Q: What does r²SCAN+rVV10 with HSE06 band edges give for R-3m MgAl2Se4(0001) on Pn-3m Ag2O(100)?
A: The valence offset (film less substrate) is -0.593 eV and the conduction offset (film less substrate) is 0.335 eV.

Task: estimate the r²SCAN+rVV10 with HSE06 band edges result for HoAuSn(110) (F-43m) grown on GaP(110) (F-43m) (remark: 4f levels left out).
Answer: valence offset (film less substrate) 0.848 eV and conduction offset (film less substrate) -1.32 eV

Task: estimate the r²SCAN+rVV10 with HSE06 band edges result for P-3m1 Rb2PtC2(10-10) on P63mc BeO(10-10).
Answer: valence offset (film less substrate) 6.01 eV and conduction offset (film less substrate) -2.10 eV

Q: What does r²SCAN+rVV10 with HSE06 band edges give for CaSnF6(01-12) (R-3) grown on CuGaS2(101) (I-42d)?
A: The valence offset (film less substrate) is -6.09 eV and the conduction offset (film less substrate) is -0.307 eV.

Q: What does r²SCAN+rVV10 with HSE06 band edges give for R-3m Al4C3(0001) on Fm-3m AgBr(100)?
A: The valence offset (film less substrate) is 0.113 eV and the conduction offset (film less substrate) is 0.312 eV.

Task: estimate the r²SCAN+rVV10 with HSE06 band edges result for F-43m YPtSb(100) on Fm-3m Xe(100).
Answer: valence offset (film less substrate) 4.74 eV and conduction offset (film less substrate) -1.59 eV

Q: What does r²SCAN+rVV10 with HSE06 band edges give for SrCN2(01-12) (R-3m) grown on WSe2(0001) (P63/mmc)?
A: The valence offset (film less substrate) is -0.107 eV and the conduction offset (film less substrate) is 2.89 eV.

Task: estimate the r²SCAN+rVV10 with HSE06 band edges result for Fd-3m Ge(111) on Fm-3m CaF2(111).
Answer: valence offset (film less substrate) 4.88 eV and conduction offset (film less substrate) -3.94 eV